dielectric-dependent r2SCAN hybrid on r2SCAN geometries gives As_P substitutional defect at a 30° Shockley partial with In core in cubic InP (No. 216) (Burgers vector 1/6⟨112⟩, line along ⟨110⟩, glide plane (111), core structure: glide set, with its core atoms paired along the line, one defect per 16.7 Å of line) (remark: the same calculation in r2SCAN missed its lab check in Si) a binding energy to the dislocation (positive if they attract, charge 0) of 0.10 eV.
HSE06 on r2SCAN geometries gives interstitial H atom at the As-type core of a perfect 60-degree dislocation in cubic GaAs (No. 216) (Burgers vector 1/2⟨110⟩, line along ⟨110⟩, glide plane (111), core structure: glide set, with a 5/7 ring and a single period, one defect per 16.0 Å of line) (remark: the same calculation in r2SCAN missed its lab check in Si; includes the potential of a charged line, which depends on the cell) a binding energy to the dislocation (positive if they attract, charge +1) of 1.40 eV.
r2SCAN gives P_Si at the Si core of the vacancy-type Frank partial dislocation in hexagonal SiC (No. 186) (4H polytype, b = 1/4[0001], ξ along ⟨11-20⟩, faulted (0001) plane, lowest-energy core among those searched, 12.3 Å line length per defect) (remark: this method missed its lab check in Si) a binding energy to the dislocation (positive if they attract, charge +1) of 0.77 eV.
dielectric-dependent r2SCAN hybrid on r2SCAN geometries gives Si-site Ta impurity at the 90-degree Shockley partial dislocation in cubic Si (No. 227) (Burgers vector 1/6⟨112⟩, line along ⟨110⟩, glide plane (111), core structure: glide set, with the single-period reconstruction, one defect per 15.4 Å of line) (remark: the same calculation in r2SCAN missed its lab check; the clean core has a lower form, which was corrected for) a binding energy to the dislocation (positive if they attract, charge 0) of 1.67 eV.
r2SCAN gives interstitial Na at the threading screw (c-type) dislocation in hexagonal GaN (No. 186) (screw dislocation, b = [0001], line parallel to b, lowest-energy core configuration found, 1 defect per 10.4 Å of dislocation length) (remark: this method missed its lab check in Si) a binding energy to the dislocation (positive if they attract, Fermi level 1.02 eV above the valence band) of 1.66 eV and a binding energy to the dislocation (positive if they attract, Fermi level 2.25 eV above the valence band) of 2.90 eV.
PBEsol predicts that substitutional Hf on the W site at the 1/2⟨111⟩ 71° mixed dislocation in cubic W (No. 229) (Burgers vector b = 1/2⟨111⟩, ξ = ⟨111⟩, glide on (110), linear defect density of 1 per 8.2 Å) (remark: the same calculation in r2SCAN missed its lab check) has a binding energy to the dislocation (positive if they attract) of 0.70 eV.
RPBE on PBEsol geometries gives palladium replacing tantalum at the pure edge (1/2)⟨111⟩ dislocation in cubic Ta (No. 229) (Burgers vector b = 1/2⟨111⟩, ξ = ⟨112⟩, glide on (110), linear defect density of 1 per 8.0 Å) (remark: the same calculation in r2SCAN missed its lab check) a binding energy to the dislocation (positive if they attract) of 0.30 eV.
r2SCAN predicts that substitutional As on the Ga site at the Ga core of a Lomer dislocation in cubic GaP (No. 216) (Burgers vector 1/2⟨110⟩, line along ⟨110⟩, glide plane (001), core structure: 5/7 ring, one defect per 15.4 Å of line) (remark: this method missed its lab check in Si; the crystal between the cell's cores is strongly sheared) has a binding energy to the dislocation (positive if they attract, charge 0) of 1.66 eV.
HSE06 on r2SCAN geometries gives W substituting for C at the Lomer dislocation in cubic C (No. 227) (Burgers vector 1/2⟨110⟩, line along ⟨110⟩, glide plane (001), core structure: 5/7 ring, one defect per 10.1 Å of line) (remark: the same calculation in r2SCAN missed its lab check in Si; the crystal between the cell's cores is strongly sheared) a binding energy to the dislocation (positive if they attract, charge 0) of 7.97 eV, a binding energy to the dislocation (positive if they attract, charge +1) of 8.07 eV and a binding energy to the dislocation (positive if they attract, charge -1) of 9.44 eV.
r2SCAN predicts that iron on the gallium sublattice at the Ga-core 90° Shockley partial dislocation in cubic GaSb (No. 216) (Burgers vector 1/6⟨112⟩, line along ⟨110⟩, glide plane (111), core structure: glide set, with the double-period reconstruction, one defect per 17.3 Å of line) (remark: this method missed its lab check in Si; includes the potential of a charged line, which depends on the cell) has a binding energy to the dislocation (positive if they attract, charge -1) of 0.09 eV.
dielectric-dependent r2SCAN hybrid on r2SCAN geometries predicts that Cl_S substitutional defect at a 30° Shockley partial with Zn core in cubic ZnS (No. 216) (Burgers vector 1/6⟨112⟩, line along ⟨110⟩, glide plane (111), core structure: glide set, unreconstructed, one defect per 15.2 Å of line) (remark: the same calculation in r2SCAN missed its lab check in Si; only the best place tried, as it's hardly bound or is repelled; includes the potential of a charged line, which depends on the cell) has a binding energy to the dislocation (positive if they attract, charge +1) of -0.29 eV.
r2SCAN gives interstitial O at the threading edge (a-type) dislocation in AlN (P63mc) (Burgers vector 1/3⟨11-20⟩, line along [0001], glide plane (1-100), core structure: 4 ring, one defect per 10.0 Å of line) (remark: this method missed its lab check in Si; the clean core has a lower form, which was corrected for; the core shifts or is rebuilt, so it depends on the defects' spacing) a binding energy to the dislocation (positive if they attract, Fermi level 0.56 eV above the valence band) of 4.28 eV and a binding energy to the dislocation (positive if they attract, Fermi level 3.09 eV above the valence band) of 5.02 eV.
r2SCAN on PBEsol geometries predicts that F on an interstitial site at the 90° (edge) 1/2⟨110⟩ dislocation in cubic Ag (No. 225) (Burgers vector b = 1/2⟨110⟩, ξ = ⟨112⟩, glide on (111), linear defect density of 1 per 9.9 Å) (remark: this method missed its lab check) has a binding energy to the dislocation (positive if they attract) of 0.66 eV.
r2SCAN on PBEsol geometries gives He on an interstitial site at the 90° (edge) 1/2⟨110⟩ dislocation in cubic Rh (No. 225) (Burgers vector b = 1/2⟨110⟩, ξ = ⟨112⟩, glide on (111), linear defect density of 1 per 9.3 Å) (remark: this method missed its lab check in other metals) a binding energy to the dislocation (positive if they attract) of 1.83 eV.
dielectric-dependent r2SCAN hybrid on r2SCAN geometries gives interstitial Cl at the Lomer edge dislocation in Ge (Fd-3m) (Burgers vector 1/2⟨110⟩, line along ⟨110⟩, glide plane (001), core structure: 5/7 ring, one defect per 16.1 Å of line) (remark: the same calculation in r2SCAN missed its lab check in Si; an electronic state is unsure; the crystal between the cell's cores is strongly sheared) a binding energy to the dislocation (positive if they attract, charge +1) of 2.37 eV.